DFT results

[r²SCAN] monoclinic Rb2ScF5 (C2/m, No. 12): density of states effective mass for electrons = 10 mₑ, N_C (300 K) = 8.4e+20 cm⁻³, energy separation to the next conduction band = 0.17 eV, m_h = 32 mₑ, hole density-of-states effective mass = 32 mₑ, valence band effective density of states N_v at room temperature = 4.5e+21 cm⁻³
[HSE06] orthorhombic CaMgO2 (calcium magnesium dioxide) (Pnma, No. 62): calculated bandgap energy = 4.98 eV
[r2SCAN+rVV10] Tl3VSe4 (I-43m): shear modulus μ = 8.8 GPa, elastic modulus (E) = 24.0 GPa, negative ratio of transverse to axial strain = 0.36, mass per unit volume = 7.05 g/cm3, inverse volume compressibility = 27.8 GPa, elastic anisotropy index Aᵁ = 2.2
[r²SCAN] La3Zn4Ge2 (C2/m): L* (CIELAB colour) = 76, CIELAB a* = -1, CIE 1976 b* coordinate = 6, C* (CIELAB color) = 6